At the LAK on r2SCAN geometries level, an O atom (bonded to 1 In and 2 Ga; 2.92 Å from the defect) at an O vacancy holding one H (charge +1; as H on metal; the missing O was bonded to 1 In and 3 Zn; nearest metals Zn at 1.8 Å, Zn at 2.0 Å, In at 2.2 Å, Zn at 2.6 Å and Ga at 3.3 Å) in amorphous InGaZnO4 (remark: such values missed their lab check; a learned potential made the glass) shows a quadrupole coupling C_Q of ¹⁷O of 4.59 MHz.